RPBE on r2SCAN geometries gives dissolved Na in orthorhombic zirconium disilicide (Cmcm) (element-rich limits at μi = μi(pure element) or where a vacancy formation energy reaches zero, other compounds neglected) (remark: the same calculation in r2SCAN missed its lab check) an equilibrium Ea for Si-vacancy-assisted diffusion from the ground-state site, Zr-rich of 1.11 eV and an activation energy for Si-vacancy-mediated diffusion at equilibrium under Si-rich conditions, referenced to the most stable site of 2.38 eV.
r2SCAN+rVV10 predicts that the etch step *GaF + HF(g) → *GaF-F + H (on 1 As) (HF splitting its H-F bond; once the site has reacted with 1 HF) on In0.5Ga0.5As(110) (clean surface) (1.46 nm² supercell) (remark: its k-points omit Γ, so the gap may be too wide; the alloy is an ordered stand-in) has a vacuum-referenced highest occupied eigenvalue of the slab prior to the step of -5.59 eV and a LUMO level of the slab before the etch step (E_vac = 0) of -3.93 eV.
LAK on r2SCAN geometries gives a Zn atom (bonded to 4 O; 2.92 Å from the defect) at two interstitial H from a split H2 (charge 0; as one H on metal and a hydroxyl; the metals nearest to either H are Zn at 1.6 Å, Zn at 2.5 Å, In at 2.6 Å, In at 2.6 Å and In at 2.8 Å) in amorphous In-Ga-Zn-O (In:Ga:Zn = 1:1:2) (remark: such values missed their lab check; a learned potential made the glass) a ⁶⁷Zn quadrupole coupling constant (C_Q) of -25.1 MHz.
r2SCAN+rVV10 gives the band of the P-Zn stretch of Zn bonded to C and P (mixed with the motion of the slab's own bonds; one mode per cell) at the reacting site after the step Zn(CH3)2(g) + H* → ZnCH3* + CH4(g) (at a surface P atom; with one H on each dimer) on In0.5Ga0.5P(001)(2×2)-H (1.3 nm² supercell) (remark: not checked against measurements; the product may have lower forms) an out-of-plane IR intensity per cell of 2.6 km/mol.
r2SCAN+rVV10 on rev-vdW-DF2 geometries gives an ordered monolayer of the phosphonic acid C7H9O3P (R-PO(OH)2 → RPO3H* + ½ H2, R = benzyl) on clean Ni(111) single-crystal surface (3.85 molecules/nm², 2 per cell) (remark: not checked against measurements; uncertain by about 0.2 μB) a change in slab spin moment due to the molecular overlayer (ferromagnetic state) of 0.1 μB per molecule.
HSE06 hybrid DFT predicts that the Fe_Al–Vac_Al center in theta-alumina (at the energy minimum of the migration path) (remark: a rival form or path lies close; the supercell may bias an open shell's anisotropy; not checked against measurements) has a P_min (q = -3, EF at VBM), lowest principal value of the elastic dipole tensor Pij (P > 0 for expansion) of -5.0 eV, an elastic dipole P_mid (intermediate eigenvalue, positive for outward expansion of the crystal), charge -3, EF = VBM of 10.7 eV and a largest principal elastic dipole component, q = -3, Fermi level referenced to and set at the VBM (positive sign for lattice dilation) of 17.5 eV.
RPBE gives Ar at a Σ = 11 (332)[1-10] symmetric tilt GB in body-centred cubic Mo (1 solute atom per 0.93 nm²) (remark: the same calculation in r2SCAN missed its lab check) a solute binding energy at the most stable site relative to a substitutional site in bulk Mo, negative if bound of -1.67 eV.
HSE06 on r2SCAN geometries predicts that an O atom (bonded to 3 Ga; 3.47 Å from the defect) at interstitial H (charge -1; as H on metal; nearest metals Ga at 1.7 Å, Zn at 1.9 Å, Zn at 2.6 Å, Ga at 3.1 Å and Ga at 3.3 Å) in amorphous In-Ga-Zn-O (In:Ga:Zn = 1:4:1) (remark: such values missed their lab check; a learned potential made the glass; usually not the lowest form at this charge) has an oxygen-17 quadrupolar coupling C_Q of 6.02 MHz.
TASK on r2SCAN geometries gives heavily titanium-doped silicon (Fd-3m, 3.12% of sites substituted, 1.5×10²¹ cm⁻³) (periodic charge-neutral doping, pristine r2SCAN lattice constants, SOC not included) (remark: not checked against measurements) an EV(doped) − EV(undoped) with the host cores aligned of -0.214 eV, a retained spectral weight at the valence band maximum (VBM) of 83 %, a proportion of the VBM wavefunction residing on Ti of 23 %, a CBM energy of the doped crystal relative to the pristine CBM, after alignment at the host cores of -0.198 eV, a Bloch character retained by the conduction band edge of 52 % and a percentage contribution of titanium to the conduction band minimum (CBM) of 57 %.
r2SCAN+rVV10 predicts that the band of the Mo-O stretch of O bonded to Mo (one mode per cell) at the reacting site after the step O-H* + O-MoOCl3* → (O)2MoOCl2* + HCl (earlier: MoOCl4 binds at O-H and loses Cl as HCl) on OH-terminated amorphous SiO2 (4.1 OH nm⁻²) (1.5 nm² supercell) (remark: not checked against measurements; one small patch, and a learned potential made the glass; the product may have lower forms) has an out-of-plane IR intensity per cell of 39 km/mol.
HSE06 on r2SCAN+rVV10 geometries predicts that wurtzite Zn0.67Mg0.33O with S on 2.08% of the anion sites (stress-free, one quasi-random Zn32Mg16O47S cell) (remark: this method missed its lab check) has a calculated band-gap energy (counting any defect levels) of 3.18 eV.
r2SCAN on HSE06 geometries predicts that the point defect Ti_Ga in gallium phosphide (charge 0, spin 1/2, about D2 symmetry, nucleus: Ti with 4 P at 2.42 to 2.43 Å, part of the defect and with the most spin) (remark: transition-metal guests' couplings missed their lab check; the orbital term is left out, and may be large; in a test radical the isotropic part was over 25% off the all-electron value) has an A_dip(⁴⁷Ti) (A∥ = A_iso + 2A_dip) of 11.0 MHz.